Simulation summary

MnAg2AuS4 [I-42m, tetragonal] was studied in SCAN+rVV10, where its theoretical band gap equals 0.00 eV.